| crystal | system | theory | remark | mean Bader charge per cation in cation plane 1 [e] | mean Bader charge per cation in cation plane 2 [e] | mean Bader charge per cation in cation plane 3 [e] | mean Bader charge per cation in cation plane 4 [e] | mean Bader charge per cation in cation plane 5 [e] | mean Bader charge per cation in cation plane 6 [e] |
|---|---|---|---|---|---|---|---|---|---|
| a shorted capacitor of wurtzite Ga0.67Sc0.33N (0001) between Zr-ended ZrB2(0001) electrodes | 8 cation planes thick, ordered alloy with zigzag chains of the rarer cation, AlB2-type ZrB2 strained to fit the film, single domain, planes counted from the interface that the polarization points away from | r2SCAN+rVV10 | not checked against measurements; an interface reacted | 1.58 | 1.68 | 1.69 | 1.70 | 1.69 | 1.69 |
| wurtzite Al0.86B0.14N(0001) thin-film capacitor with its top and bottom Ta(111) electrodes shorted together | 8 cation planes thick, ordered alloy with zigzag chains of the rarer cation, bcc Ta strained to fit the film, single domain, planes counted from the interface that the polarization points away from | r2SCAN+rVV10 | not checked against measurements; an electrode reconstructed; an interface reacted | 2.36 | 2.36 | 2.36 | 2.36 | 2.36 | 2.36 |
| shorted capacitor of polar (Pca21) Hf0.5Zr0.5O2 (001) on Ti-ended TiN(111) and under Pd(111) | 8 cation planes thick, ordered alloy, rock-salt TiN and fcc Pd strained to fit the film, abrupt single-domain model, polarization counted from cubic fluorite, polarized toward the top interface, planes counted from the interface that the polarization points away from | r2SCAN+rVV10 | not checked against measurements; the top electrode is strained by up to 5.4% | 2.28 | 2.66 | 2.66 | 2.66 | 2.67 | 2.67 |
| wurtzite Al0.67Sc0.33N(0001) thin-film capacitor with its top and bottom Mo(110) electrodes shorted together | 8 cation planes thick, ordered alloy with zigzag chains of the rarer cation, bcc Mo strained to fit the film, single domain, with 1/3 F added for each outermost cation at its top interface, polarized toward the top interface, planes counted from the interface that the polarization points away from | r2SCAN+rVV10 | not checked against measurements | 2.18 | 2.23 | 2.23 | 2.22 | 2.22 | 2.22 |